Simulation summary

* ZrHf₂TiN₄ in Cm: r2SCAN (remark: doubtful: it includes the strain energy of another functional's geometry) E_mix (ref. ZrTi₃N₄ and ZrHf₃N₄, both C2/m) 2.722 meV/atom